r2SCAN on HSE06 geometries run on ordered Hf0.5Zr0.5O2 (Pc), Sc-Ta pair (Sc_{Hf}–Ta_{Hf}), polar orthorhombic phase, Hf and Zr in alternate (001) planes, charge +1, spin 1/2, about C1 symmetry, nucleus: Zr with 7 O at 2.02 to 2.27 Å, 2.27 Å from the atom with the most spin (remark: the isotropic part lacks core polarization; in a test radical the isotropic part was over 25% off the all-electron value) finished: axial hyperfine parameter b of ⁹¹Zr (defined by A∥ = a + 2b) = 0.43 MHz
DD-PBE0 on HSE06 geometries run on monoclinic ZrO2 (P2_1/c), Cl-Y pair (Cl_{O}–Y_{Zr}), charge +1, spin 1/2, on the O site with 3 Zr at a mean 2.09 Å, about C1 symmetry, nucleus: Zr with 6 O at 2.04 to 2.23 Å and 1 Cl at 2.57 Å, 4.92 Å from the atom with the most spin (remark: this charge is never the stable one; the isotropic part lacks core polarization) finished: axial hyperfine parameter b of ⁹¹Zr (defined by A∥ = a + 2b) = -3.56 MHz
hybrid DFT (HSE06) run on zircon-type ZrSiO4, vacancy-vacancy pair (v_{O}–v_{O}), charge -1, spin 1/2, about C2 symmetry, nucleus: Zr with 6 O at 2.23 to 2.32 Å, with the most spin (remark: hardly checked against measurements for such a metal; this charge is never the stable one; the orbital term is left out, and may be large; the isotropic part lacks core polarization) finished: axial hyperfine parameter b of ⁹¹Zr (defined by A∥ = a + 2b) = 23.3 MHz